Calculated properties

compound & system & functional & remark & result \\
\hline
AlH3(N(CH3)3) adsorbed on Ru(0001) precovered with 9.8 O per nm² & surface cell area 1.02 nm² & rev-vdW-DF2 & it may split as it lands & net Bader charge on the adsorbate 0.90 e; work function change on adsorption -2.78 eV; highest harmonic wavenumber of the adsorbate 3041 cm-1 \\
atomic I adsorbed on Si-terminated tetragonal WSi2(112) precovered with 4.0 N(CH3)2 per nm² & 1.24 nm² cell & rev-vdW-DF2 & - & net Bader charge on the adsorbate -0.45 e; work function change on adsorption 0.32 eV; highest harmonic wavenumber of the adsorbate 110 cm-1 \\
CH2CHCH(ads) on Ni2Al3(10-11) with Al termination & - & rev-vdW-DF2 & - & net Bader charge on the adsorbate -1.58 e; work function change on adsorption (one adsorbate per 1.21 nm²) -0.06 eV; highest harmonic wavenumber of the adsorbate 3005 cm-1 \\